{"compound": "reconstructed clean monoclinic HfO2(001) in which each replaced O then gave way to 2 F, at 11.4 per nm²", "system": "recoil ejection of HfF4 from the surface, outward normal kick, whole HfF4 moiety with shared ligands, anchored by 2 Hf-O, 1 Hf-F and 4 F-Hf bonds, Hf 1.22 Å below the highest atom, 1.06 nm² cell, 0 K", "method": "r²SCAN molecular dynamics", "remark": "not checked against measurements; may be off, as the trajectory didn't conserve energy well", "estimated outward kinetic energy of the ejected HfF4 after a recoil of 19.1 eV [eV]": 0.99}